First-principles data

LAK on r2SCAN geometries predicts that an O atom (bonded to 2 In and 1 Ga; 3.31 Å from the defect) at an O vacancy (charge 0; the missing O was bonded to 1 In and 2 Ga; nearest metals Ga at 1.9 Å, In at 2.2 Å, Ga at 3.0 Å, In at 3.0 Å and Zn at 3.5 Å) in amorphous InGaZnO4 (remark: such values missed their lab check; a learned potential made the glass; includes a lasting rearrangement of the glass) has a ¹⁷O quadrupolar coupling constant C_Q of 4.69 MHz.